When a (201) slab of tetragonal Mn4VB3 [I4/mcm] is calculated with DFT-r2SCAN, the work function is 4.28 eV.
We ran DFT-r2SCAN on trigonal Ba6Si [P-3m1] and found that its mass density is 3.30 g/cm³ and its cohesive energy per atom is 2.49 eV/atom.